Computed values

| compound | case | theory | remark | energy of the transition state relative to the neutral site alone and HF in the gas [eV] |
|---|---|---|---|---|
| a regular Si-Ge bond near the interface of SiO2 on Ge(001) | 0.2 Å into the amorphous SiO2 from interface 2, total charge 0, reaction: Si-Ge + HF → Si-F + H-Ge | DFT-HSE06 | one path at one site in one model; an end point may not be fully relaxed; more than one step, with one saddle converged; not checked against measurements | 1.45 |